Relaxed structures from a DFT study of Sb on P's site at the P core of the 30° Shockley partial in InP (F-43m)

They can include metastable forms and reference structures, such as a clean host or a free molecule. Learned potentials proposed many of the starting structures, and made any amorphous part.

The defect in the dipole's cell (In288P287Sb, charge +2), relaxed in r2SCAN:
576
Lattice="22.3452 -20.4671 0.9988 21.172 20.4671 -0.9253 0 0 16.707" pbc="T T T"
P 13.011 9.792 -0.4
P 27.514 9.77 -0.252
In 15.438 10.629 -0.277
In 29.914 10.62 -0.335
P 15.466 13.195 -0.259
P 17.898 6.388 -0.223
P 25.141 6.37 -0.187
In 20.315 7.226 -0.187
In 27.541 7.221 -0.245
P 20.286 9.781 -0.207
In 22.699 10.626 -0.202
P 22.702 13.183 -0.167
In 17.892 14.037 -0.179
In 25.109 14.032 -0.202
P 22.81 2.964 -0.099
In 17.971 3.836 -0.149
In 25.208 3.819 -0.121
P 17.961 16.599 -0.093
P 25.135 16.59 -0.118
In 20.387 17.466 -0.066
In 15.869 0.442 0.041
In 22.942 0.413 0.037
P 13.534 -0.479 0.146
In 20.703 -2.985 0.175
In 13.548 -3.035 0.294
In 27.993 -2.995 0.253
P 30.526 -7.235 0.4
P 32.97 -3.756 0.388
In 11.181 -6.568 0.48
In 32.945 -6.348 0.494
P 11.225 -4.053 0.487
P 8.752 -7.314 0.634
In 6.355 -3.012 0.732
In 35.414 -2.972 0.83
P 6.398 -0.448 0.921
In 4.067 0.476 0.995
P 42.925 -0.441 1.095
In 40.539 0.43 1.145
P 35.646 -0.42 1.233
P 4.412 3.011 1.242
In 6.86 3.859 1.333
P 6.92 6.409 1.432
In 35.961 3.919 1.501
P 35.978 6.455 1.548
In 9.364 7.207 1.625
P 10.004 -0.651 1.688
P 11.904 2.923 1.728
P 33.549 3.147 1.718
In 31.145 7.282 1.708
P 31.141 9.819 1.736
In 11.796 10.66 1.67
P 14.249 6.384 1.769
P 28.763 6.389 1.837
P 16.656 9.788 1.822
In 26.311 10.626 1.842
In 14.312 3.827 1.851
In 28.804 3.839 1.903
P 21.527 6.376 1.909
In 16.672 7.229 1.855
In 23.934 7.223 1.901
P 23.905 9.778 1.884
In 19.076 10.631 1.879
P 19.094 13.191 1.912
P 26.307 13.18 1.874
In 21.51 14.043 1.93
P 19.188 2.975 1.96
P 26.422 2.965 1.971
In 21.597 3.822 1.979
P 21.567 16.602 2.018
In 23.979 17.471 1.994
P 31.309 -0.458 2.079
P 24.179 -0.445 2.124
In 19.358 0.427 2.142
In 26.569 0.415 2.097
In 33.545 0.67 2.14
In 21.939 -16.614 2.242
P 16.961 -0.427 2.188
In 12.27 0.413 2.157
P 19.526 -17.481 2.283
P 22.006 -14.058 2.332
In 24.422 -13.202 2.345
In 21.996 -6.391 2.342
P 21.93 -3.836 2.268
In 17.107 -2.98 2.3
In 24.34 -2.996 2.28
In 17.215 -13.178 2.389
P 17.206 -10.63 2.421
P 24.444 -10.645 2.375
In 19.616 -9.787 2.373
In 26.867 -9.81 2.42
P 19.585 -7.234 2.357
P 26.857 -7.248 2.391
In 14.759 -6.403 2.445
P 14.715 -3.849 2.404
P 29.236 -3.841 2.372
In 31.659 -2.993 2.427
In 29.278 -6.407 2.469
In 9.975 -3.122 2.487
P 31.728 -10.685 2.569
In 12.38 -9.818 2.56
P 12.365 -7.273 2.602
P 34.163 -7.227 2.607
In 7.537 -6.446 2.715
In 36.599 -6.417 2.821
P 7.567 -3.897 2.771
In 7.84 0.42 2.836
P 36.659 -3.85 2.902
In 39.108 -3.019 3.003
P 2.96 -0.436 3.093
In 0.573 0.437 3.148
P 39.355 -0.464 3.222
In 36.996 0.415 3.297
P 8.141 2.928 3.387
P 37.113 2.979 3.553
P 10.587 6.309 3.733
In 34.782 7.281 3.656
In 10.599 3.725 3.753
In 32.345 3.997 3.813
P 32.355 6.51 3.797
In 13.005 7.208 3.839
P 13.008 9.783 3.777
In 29.928 10.65 3.831
In 27.552 7.24 3.927
P 27.527 9.791 3.921
In 15.433 10.63 3.901
P 15.458 13.197 3.921
P 15.536 2.97 3.976
P 30.018 2.979 3.984
In 17.959 3.819 4.033
P 17.891 6.376 3.955
P 25.153 6.378 3.987
In 20.309 7.223 3.991
P 20.288 9.781 3.969
In 22.701 10.632 3.975
P 22.716 13.192 4.008
In 17.885 14.035 4.002
In 25.125 14.05 3.975
P 22.819 2.969 4.075
In 25.214 3.825 4.053
P 17.945 16.596 4.097
P 25.189 16.612 4.054
In 20.37 17.46 4.115
P 27.734 -0.461 4.222
P 20.595 -0.436 4.218
In 15.684 0.426 4.241
In 22.986 0.419 4.208
In 30.094 0.42 4.162
P 23.129 -17.474 4.327
In 25.554 -16.613 4.338
In 18.343 -16.611 4.383
P 25.627 -14.055 4.434
In 20.805 -13.199 4.425
P 23.207 -7.239 4.439
In 18.383 -6.391 4.449
P 18.323 -3.839 4.382
P 25.564 -3.847 4.388
In 20.723 -2.988 4.352
In 27.98 -3.008 4.435
P 13.252 -0.44 4.37
P 18.393 -14.055 4.466
In 28.05 -13.203 4.51
P 20.814 -10.643 4.461
P 28.086 -10.642 4.524
In 16.008 -9.793 4.521
In 23.228 -9.795 4.459
P 15.981 -7.245 4.516
In 25.625 -6.404 4.467
In 13.489 -2.992 4.474
P 13.608 -10.652 4.616
In 30.516 -9.808 4.637
P 30.527 -7.232 4.577
P 32.982 -3.759 4.565
In 11.123 -6.374 4.667
In 32.948 -6.351 4.671
P 11.077 -3.79 4.685
P 8.74 -7.268 4.792
In 6.438 -3.013 4.898
In 35.441 -3.008 4.992
P 6.72 -0.452 4.989
In 4.28 0.426 5.132
P 42.874 -0.446 5.28
In 40.495 0.435 5.349
In 33.544 0.664 5.325
P 35.781 -0.469 5.385
P 4.447 2.981 5.409
In 6.888 3.816 5.467
P 6.932 6.379 5.587
In 35.974 3.919 5.655
P 35.981 6.455 5.732
In 9.364 7.2 5.791
In 11.795 10.659 5.846
P 11.851 2.888 5.928
P 33.57 3.125 5.859
P 14.235 6.359 5.949
In 31.141 7.289 5.904
P 31.139 9.824 5.906
In 14.281 3.795 6.037
P 28.759 6.392 6.011
In 16.661 7.215 6.029
P 16.651 9.777 5.996
In 26.309 10.621 6.017
P 19.196 2.976 6.134
P 26.418 2.965 6.149
In 28.798 3.843 6.057
P 21.529 6.376 6.083
In 23.936 7.222 6.073
P 23.904 9.776 6.06
In 19.073 10.623 6.054
P 19.096 13.184 6.085
P 26.3 13.174 6.055
In 21.512 14.041 6.101
P 31.434 -0.412 6.229
In 21.603 3.823 6.153
P 21.574 16.601 6.183
In 23.985 17.478 6.152
P 16.985 -0.437 6.287
P 24.165 -0.446 6.323
In 19.375 0.427 6.278
In 26.552 0.415 6.305
In 21.932 -16.611 6.422
P 19.517 -17.478 6.463
P 22 -14.055 6.508
In 24.416 -13.198 6.518
P 24.444 -10.64 6.549
P 19.583 -7.233 6.544
In 21.994 -6.39 6.525
P 14.718 -3.858 6.536
P 21.928 -3.836 6.456
P 29.253 -3.826 6.546
In 17.109 -2.988 6.458
In 24.338 -2.997 6.463
In 12.127 0.401 6.548
In 17.217 -13.176 6.567
P 17.206 -10.628 6.608
In 19.616 -9.786 6.555
In 26.864 -9.794 6.6
P 26.861 -7.234 6.568
In 14.765 -6.41 6.603
In 29.285 -6.395 6.646
In 31.674 -2.957 6.593
P 31.728 -10.691 6.741
In 12.381 -9.824 6.698
P 12.369 -7.281 6.696
P 34.161 -7.229 6.786
In 7.531 -6.46 6.898
In 9.937 -3.119 6.898
In 36.594 -6.413 7.005
P 7.536 -3.915 6.988
P 36.644 -3.843 7.1
In 39.089 -3.003 7.187
P 2.998 -0.426 7.191
In 7.689 0.44 7.188
In 0.605 0.437 7.267
P 39.272 -0.442 7.42
In 36.899 0.477 7.529
P 8.096 2.959 7.58
P 9.953 -0.637 7.676
P 37.098 3.017 7.739
In 34.769 7.295 7.834
In 10.567 3.739 7.944
P 10.577 6.319 7.91
In 32.352 3.908 7.97
P 32.365 6.451 7.967
In 12.999 7.209 8.015
P 13.007 9.784 7.952
In 29.914 10.62 8.003
P 15.562 2.976 8.147
P 17.898 6.388 8.13
In 27.541 7.221 8.106
P 20.286 9.781 8.146
P 27.515 9.77 8.097
In 15.434 10.625 8.075
P 15.464 13.191 8.094
P 30 3.001 8.155
In 17.973 3.837 8.204
In 25.209 3.819 8.232
P 25.142 6.37 8.164
In 20.315 7.226 8.166
In 22.699 10.627 8.152
P 22.701 13.183 8.186
In 17.89 14.035 8.172
In 25.108 14.034 8.153
P 25.134 16.591 8.232
In 30.183 0.465 8.289
P 22.811 2.964 8.255
P 17.959 16.597 8.259
In 20.385 17.465 8.284
P 20.543 -0.433 8.405
P 27.806 -0.443 8.385
In 15.874 0.443 8.39
In 22.943 0.413 8.393
P 23.139 -17.475 8.494
In 25.565 -16.615 8.496
In 20.704 -2.984 8.531
P 13.539 -0.479 8.485
In 18.341 -16.607 8.565
P 18.395 -14.052 8.644
P 25.63 -14.057 8.597
In 20.806 -13.198 8.604
P 20.82 -10.643 8.638
In 23.233 -9.793 8.635
P 23.215 -7.237 8.616
In 18.366 -6.386 8.63
In 25.632 -6.397 8.646
P 18.298 -3.831 8.564
P 25.577 -3.839 8.565
In 13.552 -3.034 8.645
In 27.993 -2.994 8.607
In 28.055 -13.212 8.662
P 28.088 -10.649 8.691
In 15.991 -9.786 8.701
P 15.958 -7.234 8.7
P 32.97 -3.756 8.742
P 13.579 -10.623 8.797
In 30.516 -9.812 8.81
P 30.526 -7.235 8.753
In 11.184 -6.569 8.832
In 32.945 -6.348 8.847
P 11.23 -4.054 8.843
P 8.752 -7.313 8.951
In 6.353 -3.007 9.079
In 35.413 -2.972 9.184
P 6.405 -0.441 9.176
In 4.073 0.472 9.346
P 42.921 -0.441 9.425
In 40.536 0.431 9.488
P 35.645 -0.419 9.587
P 4.41 3.009 9.598
In 6.856 3.864 9.641
P 6.918 6.413 9.767
P 10.018 -0.655 9.911
In 35.961 3.92 9.856
P 35.978 6.456 9.904
In 9.363 7.204 9.973
In 11.796 10.659 10.022
P 11.899 2.922 10.075
P 33.548 3.149 10.073
P 14.247 6.382 10.121
In 31.144 7.287 10.059
P 31.136 9.825 10.082
In 14.309 3.824 10.201
P 28.762 6.39 10.189
In 16.67 7.226 10.206
P 16.653 9.786 10.175
P 23.901 9.77 10.237
In 19.073 10.628 10.232
In 26.308 10.614 10.193
P 26.302 13.165 10.224
P 19.185 2.973 10.315
P 26.422 2.965 10.325
In 21.595 3.819 10.332
In 28.804 3.84 10.257
P 21.524 6.372 10.262
In 23.932 7.217 10.253
P 19.089 13.188 10.264
In 21.504 14.039 10.281
In 23.973 17.465 10.343
P 31.309 -0.457 10.432
P 21.559 16.599 10.369
P 16.951 -0.427 10.546
P 24.179 -0.445 10.48
In 12.266 0.412 10.487
In 19.352 0.425 10.498
In 26.57 0.416 10.452
In 33.545 0.671 10.497
P 19.526 -17.481 10.634
In 21.94 -16.614 10.592
P 21.93 -3.837 10.624
In 24.34 -2.996 10.636
P 22.006 -14.058 10.682
In 17.215 -13.178 10.744
In 24.422 -13.202 10.688
P 24.444 -10.644 10.724
In 19.616 -9.787 10.727
P 19.586 -7.234 10.713
P 26.857 -7.246 10.746
In 21.996 -6.391 10.697
P 29.237 -3.841 10.726
In 17.102 -2.979 10.656
P 17.206 -10.63 10.776
In 26.866 -9.808 10.775
In 14.753 -6.399 10.8
In 29.278 -6.407 10.822
P 14.707 -3.844 10.764
In 9.953 -3.109 10.822
In 31.659 -2.992 10.781
P 31.728 -10.687 10.919
In 12.376 -9.811 10.917
P 12.357 -7.265 10.962
P 34.164 -7.228 10.96
In 7.542 -6.489 11.043
In 7.946 0.508 10.981
P 7.566 -3.951 11.088
In 36.599 -6.417 11.173
P 36.659 -3.85 11.255
In 39.108 -3.019 11.355
P 2.927 -0.438 11.426
In 0.548 0.437 11.482
P 39.359 -0.464 11.571
In 36.998 0.414 11.649
P 8.155 2.981 11.697
P 37.114 2.978 11.906
In 34.78 7.283 12.01
In 10.608 3.746 12.1
P 10.594 6.325 12.086
P 13.01 9.789 12.13
In 32.344 4.001 12.167
P 32.352 6.516 12.151
In 13.01 7.216 12.193
In 29.928 10.646 12.185
P 15.527 2.968 12.329
P 30.018 2.981 12.338
P 17.885 6.37 12.308
P 25.152 6.375 12.341
In 20.302 7.214 12.344
In 27.551 7.237 12.281
P 20.277 9.77 12.322
P 27.526 9.787 12.274
In 15.435 10.632 12.255
In 22.69 10.613 12.328
P 15.458 13.199 12.275
In 25.101 14.004 12.328
P 22.817 2.967 12.429
In 17.952 3.813 12.386
In 25.212 3.822 12.407
P 22.693 13.168 12.361
In 17.885 14.036 12.356
P 25.144 16.557 12.406
In 30.095 0.421 12.516
P 17.944 16.597 12.45
In 20.368 17.462 12.468
P 27.735 -0.461 12.576
P 20.591 -0.438 12.572
In 15.658 0.423 12.595
In 22.982 0.418 12.562
P 23.123 -17.475 12.678
In 18.344 -16.612 12.736
In 25.543 -16.594 12.682
P 18.319 -3.839 12.737
P 25.566 -3.848 12.742
In 20.72 -2.989 12.707
P 13.216 -0.432 12.726
P 18.395 -14.056 12.819
P 25.624 -14.042 12.781
In 20.807 -13.201 12.778
P 20.816 -10.644 12.814
In 23.23 -9.797 12.811
P 23.209 -7.24 12.792
In 18.38 -6.391 12.803
In 25.627 -6.406 12.823
In 13.469 -2.983 12.829
In 27.981 -3.008 12.789
In 28.054 -13.21 12.857
P 28.089 -10.647 12.875
In 16.006 -9.791 12.875
P 15.977 -7.243 12.87
P 30.528 -7.232 12.93
P 32.983 -3.758 12.918
P 13.605 -10.649 12.97
In 30.517 -9.809 12.989
In 11.108 -6.352 13.022
In 32.949 -6.35 13.023
P 11.047 -3.758 13.041
P 8.734 -7.273 13.145
In 6.414 -3.211 13.243
In 35.442 -3.007 13.346
Sb 6.8 -0.462 13.325
In 4.161 0.477 13.487
P 42.873 -0.444 13.633
P 35.785 -0.468 13.739
In 40.494 0.433 13.702
In 33.547 0.665 13.677
P 4.417 3.016 13.765
In 6.881 3.798 13.806
P 6.932 6.369 13.937
In 35.975 3.918 14.007
P 35.982 6.454 14.084
In 9.363 7.201 14.144
P 33.571 3.127 14.211
In 11.796 10.661 14.199
P 11.84 2.89 14.286
P 14.233 6.358 14.304
In 31.14 7.294 14.261
P 31.134 9.83 14.267
In 14.275 3.792 14.392
In 28.798 3.844 14.411
P 21.525 6.372 14.437
P 28.758 6.393 14.366
In 16.659 7.213 14.383
In 23.933 7.216 14.427
P 16.65 9.775 14.35
P 23.899 9.768 14.414
In 19.071 10.621 14.409
In 26.306 10.609 14.373
P 19.092 13.182 14.439
P 26.296 13.159 14.41
P 19.191 2.973 14.487
P 26.418 2.965 14.503
In 21.599 3.819 14.507
In 21.508 14.038 14.457
P 21.57 16.598 14.538
In 23.983 17.471 14.509
P 16.971 -0.437 14.638
P 31.436 -0.411 14.582
In 19.364 0.424 14.629
P 24.165 -0.447 14.675
In 26.551 0.415 14.658
P 19.516 -17.479 14.816
In 21.931 -16.611 14.775
P 21.928 -3.838 14.808
In 17.1 -2.988 14.81
In 24.338 -2.998 14.816
P 22.002 -14.055 14.861
In 17.218 -13.178 14.92
In 24.417 -13.194 14.871
P 24.445 -10.638 14.902
In 19.617 -9.787 14.908
P 19.584 -7.234 14.896
P 26.864 -7.239 14.922
In 21.995 -6.393 14.878
P 14.707 -3.854 14.886
P 29.254 -3.827 14.9
In 31.675 -2.956 14.947
In 12.103 0.404 14.933
P 17.207 -10.63 14.959
In 26.868 -9.801 14.955
P 12.359 -7.273 15.045
In 14.758 -6.407 14.955
In 29.286 -6.396 14.999
P 31.728 -10.689 15.095
In 12.376 -9.818 15.05
P 34.162 -7.227 15.139
In 7.538 -6.503 15.275
In 9.909 -3.094 15.273
In 36.595 -6.412 15.359
P 7.535 -3.967 15.37
P 36.645 -3.842 15.454
In 39.09 -3.002 15.542
P 2.97 -0.43 15.562
In 0.584 0.437 15.637
In 7.749 0.537 15.737
P 39.278 -0.442 15.778
In 36.903 0.476 15.884
P 8.108 3.043 15.961
P 37.099 3.017 16.093
P 9.952 -0.632 16.156
In 34.769 7.295 16.185
In 10.587 3.769 16.31
In 32.352 3.908 16.322
P 10.585 6.341 16.267
P 32.365 6.45 16.32
In 13.006 7.22 16.37
P 15.56 2.975 16.501
P 30 3 16.508
In 30.183 0.465 16.641
P 27.806 -0.444 16.737
P 20.541 -0.434 16.753
P 23.135 -17.474 16.85
In 18.342 -16.608 16.919
In 25.554 -16.594 16.859
P 18.297 -3.832 16.913
P 25.577 -3.841 16.917
P 18.396 -14.053 16.997
P 25.628 -14.042 16.957
In 20.808 -13.199 16.958
In 28.063 -13.225 17.02
P 28.091 -10.658 17.048
P 20.821 -10.643 16.991
In 23.234 -9.795 16.991
P 15.958 -7.235 17.048
P 23.216 -7.239 16.969
In 18.366 -6.387 16.98
In 25.633 -6.399 16.998
P 13.579 -10.624 17.145
In 15.991 -9.787 17.052
In 30.516 -9.812 17.165
